Simulation summary

formula, space group, case, method, surface energy σ [J/m²]
Pt3Si2, Cmcm, (131) surface, DFT (r2SCAN), 1.4
ZnSnBiSb, R3m, (10-11) surface plane, r²SCAN+rVV10, 0.6
Zn8CrTa15N32, P1, (100) surface plane, DFT (r2SCAN), 1.4
HfTaRe, Imma, (211) surface plane, DFT (r2SCAN), 3.1
Zn2Fe3CrO8, R-3m, (10-11) surface, r²SCAN+U, 1.6
La2Pt3GaSi4, Ibam, (010) surface plane, DFT (r2SCAN), 1.2
Er3Mn2Co7, R-3m, (10-10) surface plane, DFT (r2SCAN), 1.9
Al2SnTe, I-42d, (100) surface, r²SCAN+rVV10, 0.7
MoAl2, Fddd, (001) surface plane, DFT (r2SCAN), 2.0
ScNiGe, Pnma, "(201) surface, no spin", DFT (r2SCAN), 1.6
chrysoberyl-type beryllium chromite, -, (201) surface plane, r²SCAN+U, 2.0
ZnMnSnO4, P4122, (110) surface, r²SCAN+U, 1.2